DFT results

Within SG4, intermetallic Zr10MoW in P-1, triclinic (remark: doubtful: it includes the strain energy of another functional's geometry) is found to have a ΔE_mix vs. C2/m Zr5Mo and C2/m Zr5W of 0.238 meV/atom.